First-principles data

Ba2NiCuP2 in P-6m2, no. 187
functional: r²SCAN
bulk modulus: 69 GPa

Li2VF5 in C2/c
functional: HSE
sizes of the largest moments within atomic spheres (V): 1.52 μB

HfZrNbPd in P4mm, no. 99
functional: r²SCAN
permittivity at 633 nm (ε1): -8.1
permittivity at 633 nm (ε2): 23

Rb2P2S6 in Immm, no. 71
functional: HSE
calculated band gap: 2.74 eV

FeTeSe in Pmn21
functional: r²SCAN
volume: 22.4 Å³ per atom

BaMnP2O7 in P21/c, no. 14
functional: r2SCAN+U
bulk over shear modulus: 1.88
longitudinal sound speed: 5.14 km/s
transverse sound speed: 2.87 km/s
mean sound speed: 3.19 km/s
Debye temperature: 394 K
minimum lattice thermal conductivity: 1.0 W/(m K)

Cs2NaVSe4 in P21/m, no. 11
functional: r2SCAN+rVV10
mean Bader charge (Cs): 0.80 e
mean Bader charge (Na): 0.85 e
mean Bader charge (V): 1.46 e
mean Bader charge (Se): -0.98 e

LaSc2Pd4Al in R-3m, no. 166
functional: r²SCAN
permittivity at 633 nm (ε1): -8.1
permittivity at 633 nm (ε2): 9.9

PbNpIrO6 in P-31c, no. 163
functional: r²SCAN
sizes of spin moments (with spin-orbit coupling, Np): 1.01 μB
sizes of spin moments (with spin-orbit coupling, Ir): 0.37 μB

Cs2BaI4 in C2/m
functional: r2SCAN+rVV10
nearest neighbours (Ba–I): 3.40 Å
nearest neighbours (Cs–I): 3.87 Å

Y6InAs2Te3 in C2/m, no. 12
functional: r2SCAN+rVV10
remark: metallic, and in good metals electrons carry most of the heat
bulk over shear modulus: 1.67
longitudinal sound speed: 4.53 km/s
transverse sound speed: 2.61 km/s
mean sound speed: 2.90 km/s
Debye temperature: 285 K
minimum lattice thermal conductivity: 0.59 W/(m K)

Be2B24C in C222, no. 21
functional: r²SCAN
volume: 7.1 Å³ per atom

MnIn2Se3S in P1, no. 1
functional: r2SCAN+rVV10
mean electron mass: 0.24 electron masses

Rb3AgBe2F8 in P-3m1, no. 164
functional: r²SCAN
nearest neighbours (Be–F): 1.51 Å
nearest neighbours (Ag–F): 2.42 Å
nearest neighbours (Rb–F): 2.68 Å

Ag2SiF8 in C2/m, no. 12
functional: r²SCAN
shear modulus: 14.2 GPa
Young's modulus: 39.0 GPa
Poisson ratio: 0.37
density: 4.70 g/cm³
hydrostatic bulk modulus: 47.8 GPa
universal anisotropy index: 8.9

Ba3Y2OsO9 in P-3m1, no. 164
functional: r²SCAN
volume: 15.4 Å³ per atom

Sr2Rh2P in C2/c, no. 15
functional: r²SCAN
colour CIELAB (L*): 77
colour CIELAB (a*): -1
colour CIELAB (b*): 9
colour CIELAB (C*): 9

Ba2Ga2SiO7 in P21, no. 4
functional: r²SCAN
energy of formation: -2.80 eV per atom

K4OsO6 in R-3c
functional: r²SCAN
hole mass (in the ab plane): 21 m_e
hole mass (along c): 28 m_e

EuHg5 in Cmmm, no. 65
functional: r²SCAN
field gradient Vzz (Eu): -2.72 ×10²¹ V/m²
field gradient's asymmetry (Eu): 0.57
quadrupole coupling size (Eu): 59.4 MHz
highest NQR line (Eu): 16.9 MHz

Y3Sc3IrSi2 in P-62m
functional: r²SCAN
states at the Fermi level: 0.68 per eV per atom

RbTlSe3 in Cmc21, no. 36
functional: r2SCAN+rVV10
energy of formation: -0.61 eV per atom

Fe2Pd6Zn in Fmmm, no. 69
functional: r²SCAN
mean Bader charge (Fe): 0.80 e
mean Bader charge (Pd): -0.35 e
mean Bader charge (Zn): 0.47 e

K3Lu(PO4)2 in P21/m, no. 11
functional: r²SCAN
distance to the next valence band: 0.00 eV